Simulation summary

| formula | space group | system | method | remark | result |
|---|---|---|---|---|---|
| Cu | Fm-3m | Ca migration by the vacancy mechanism, on Cu's site, paired with a vacancy of Cu | r2SCAN | - | Bader charge of Ca (in the lowest state) 1.28 e; magnetic moment of Ca (in the lowest state) 0 μB; relaxation volume (in the lowest state) 10.2 Å³; shortest Ca-Cu distance (in the lowest state) 2.54 Å |
| interstitial Ca in amorphous Al3O3N | - | charge +2, mean over cells' lowest sites | r2SCAN | a learned potential made the glass | Bader charge of Ca 1.56 e; net spin moment 0.0 μB |
| gallium nitride | - | calcium atom occupying a gallium lattice site paired with an interstitial lithium atom, charge 0, atom: Ca with 4 N at 2.22 to 2.24 Å, part of the defect | r2SCAN | - | Bader charge of Ca (ground state) 1.43 e |
| monoclinic zirconia | #14 | calcium atom occupying a zirconium lattice site paired with an oxygen monovacancy, charge -2, on the O site with 3 Zr at 2.05 to 2.16 Å, atom: Ca with 6 O at 2.20 to 2.41 Å, part of the defect | r2SCAN | the vacancy's electrons may be shared out unevenly | Bader charge of Ca (ground state) 1.52 e |
| tungsten | #223 | calcium diffusion via vacancies, on W's site, paired with a vacancy of W | r2SCAN | - | Bader charge of Ca (in the lowest state) 1.20 e; magnetic moment of Ca (in the lowest state) 0 μB; relaxation volume (in the lowest state) -0.9 Å³; shortest Ca-W distance (in the lowest state) 2.71 Å |
| dinickel silicide | #62 | calcium atom occupying a silicon lattice site | r2SCAN | - | Bader charge of Ca 1.14 e; magnetic moment of Ca 0 μB; relaxation volume 12.4 Å³; shortest Ca-Ni distance 2.48 Å; shortest Ca-Si distance 3.07 Å |